First-principles data

According to hybrid DFT (HSE06), a complex of a Mg dopant on a Si site and an interstitial H atom in 4H-SiC (4H polytype, charge +1, spin 1, on the quasi-cubic site of Si, about Cs symmetry, nucleus: Mg with 4 C at 2.10 to 2.16 Å, part of the defect, 2.13 Å from the atom with the most spin) (remark: the isotropic part lacks core polarization) has a ²⁵Mg HFC principal component A$_{ii}$ (smallest in magnitude) of 10.9 MHz, a ²⁵Mg principal hyperfine coupling constant of intermediate magnitude of 11.4 MHz and a ²⁵Mg HFC principal component A$_{ii}$ (largest in magnitude) of 16.1 MHz.

At the hybrid DFT (HSE06) level, a complex of a Mg dopant on a Hf site and a vacant O site in m-HfO$_2$ (charge -1, spin 1/2, on the O site with 3 Hf at a mean 2.08 Å, about C1 symmetry, nucleus: Mg with 6 O at 2.03 to 2.33 Å, part of the defect, 4.15 Å from the atom with the most spin) (remark: the isotropic part lacks core polarization) shows a ²⁵Mg HFC principal component A$_{ii}$ (smallest in magnitude) of -3.14 MHz, a ²⁵Mg principal hyperfine coupling constant of intermediate magnitude of -3.15 MHz and a ²⁵Mg HFC principal component A$_{ii}$ (largest in magnitude) of -4.52 MHz.

At the hybrid DFT (HSE06) level, a complex of a Mg dopant on an In site and a vacant In site in c-In$_2$O$_3$ (charge 0, spin 1, on the In site with 6 O at a mean 2.18 Å and the In site with 6 O at a mean 2.19 Å, about C1 symmetry, nucleus: Mg with 5 O at 2.00 to 2.16 Å, part of the defect, 2.84 Å from the atom with the most spin) (remark: the isotropic part lacks core polarization) shows a ²⁵Mg HFC principal component A$_{ii}$ (smallest in magnitude) of -0.15 MHz, a ²⁵Mg principal hyperfine coupling constant of intermediate magnitude of 0.31 MHz and a ²⁵Mg HFC principal component A$_{ii}$ (largest in magnitude) of 0.32 MHz.

According to hybrid DFT (HSE06), a complex of a Mg dopant on a Si site and an O dopant on a N site in β-Si$_3$N$_4$ [P6$_3$/m] (charge +1, spin 1, on the N site with 3 Si at a mean 1.74 Å, about C1 symmetry, nucleus: Mg with 3 N at 1.90 to 2.01 Å and 1 O at 1.94 Å, part of the defect, 1.97 Å from the atom with the most spin) (remark: the isotropic part lacks core polarization) has a ²⁵Mg HFC principal component A$_{ii}$ (smallest in magnitude) of 3.11 MHz, a ²⁵Mg principal hyperfine coupling constant of intermediate magnitude of 3.26 MHz and a ²⁵Mg HFC principal component A$_{ii}$ (largest in magnitude) of 3.40 MHz.

According to hybrid DFT (HSE06), a complex of a vacant Mg site and an interstitial H atom in rocksalt MgO (charge 0, spin 1/2, about C4v symmetry, nucleus: Mg with 6 O at 2.01 to 2.23 Å, 2.23 Å from the atom with the most spin) (remark: HSE06, which gave the structure, may spread the hole too far; the isotropic part lacks core polarization) has a ²⁵Mg HFC principal component A$_{ii}$ (smallest in magnitude) of 4.01 MHz, a ²⁵Mg principal hyperfine coupling constant of intermediate magnitude of 6.45 MHz and a ²⁵Mg HFC principal component A$_{ii}$ (largest in magnitude) of 6.45 MHz.

According to hybrid DFT (HSE06), Mg on Zn's site next to a vacancy of Zn in wurtzite ZnO [P63mc] (charge -1, spin 1/2, about Cs symmetry, nucleus: Mg with 4 O at 1.88 to 1.98 Å, part of the defect, 3.36 Å from the atom with the most spin) (remark: the isotropic part lacks core polarization) has a ²⁵Mg HFC principal component A$_{ii}$ (smallest in magnitude) of -0.11 MHz, a ²⁵Mg principal hyperfine coupling constant of intermediate magnitude of 0.16 MHz and a ²⁵Mg HFC principal component A$_{ii}$ (largest in magnitude) of 0.19 MHz.

According to hybrid DFT (HSE06), Mg on Al's site next to a vacancy of Al in alpha-Al2O3 [R-3c] (charge -1, spin 1/2, about C1 symmetry, nucleus: Mg with 5 O at 1.90 to 2.07 Å, part of the defect, 3.74 Å from the atom with the most spin) (remark: the ground state is unsure; the isotropic part lacks core polarization) has a ²⁵Mg HFC principal component A$_{ii}$ (smallest in magnitude) of -0.08 MHz, a ²⁵Mg principal hyperfine coupling constant of intermediate magnitude of 0.14 MHz and a ²⁵Mg HFC principal component A$_{ii}$ (largest in magnitude) of 0.16 MHz.

At the hybrid DFT (HSE06) level, Mg on Zn's site next to interstitial F in InGaZnO4 [P2/m] (Ga and Zn ordered in rows, charge 0, spin 1/2, about C1 symmetry, nucleus: Mg with 1 F at 1.88 Å and 5 O at 1.96 to 2.18 Å, part of the defect, 2.18 Å from the atom with the most spin) (remark: a lower, rearranged state exists; the isotropic part lacks core polarization) shows a ²⁵Mg HFC principal component A$_{ii}$ (smallest in magnitude) of 0.09 MHz, a ²⁵Mg principal hyperfine coupling constant of intermediate magnitude of 1.30 MHz and a ²⁵Mg HFC principal component A$_{ii}$ (largest in magnitude) of 1.32 MHz.